Computed values

HSE06@PBE gives the (0 1 0) facet of ZrGeO4 in No. 65 (13.4 Å thick layer) a calculated band gap of 3.10 eV.

HSEsol gives the (11-20) facet of pilsenite (Bi4Te3) in No. 166 (4.4 Å thick layer) a calculated band gap of 0.00 eV.

DFT (PBEsol) predicts that HfNb2TiC4 in No. 12 has a calculated band gap of 0.00 eV.

DFT-LDA predicts that the (100) surface of MnSeO3 in Pnma (6.0 Å film) (remark: not the ground state) has a calculated band gap of 1.05 eV.